Computed values

The oxygen self-interstitial in monoclinic ZrO₂ (charge -1, spin 1/2, about C1 symmetry, nucleus: Zr with 8 O at 2.08 to 2.33 Å, 2.11 Å from the atom with the most spin) was studied in PBEsol on HSE06 geometries (remark: this charge is never the stable one; the isotropic part is numerically unsure by about 3 MHz; the isotropic part lacks core polarization), where its ⁹¹Zr Fermi contact term A_iso equals 12.0 MHz. Within PBEsol on HSE06 geometries, a pair made of a vacant oxygen site and fluorine substituting for oxygen in HfZrO₄ in Pc, no. 7 (polar orthorhombic phase, Hf and Zr in alternate (001) planes, charge 0, spin 1/2, on the O site with 2 Hf and 1 Zr at a mean 2.11 Å and the O site with 2 Hf and 2 Zr at a mean 2.19 Å, about C1 symmetry, nucleus: Zr with 6 O at 2.07 to 2.25 Å, with the most spin) (remark: hardly checked against measurements for such a metal; much of the isotropic part may be the PAW potential's error; the isotropic part is numerically unsure by about 3 MHz; the orbital term is left out, and may be large; the isotropic part lacks core polarization) is found to have a ⁹¹Zr Fermi contact term A_iso of 17.1 MHz.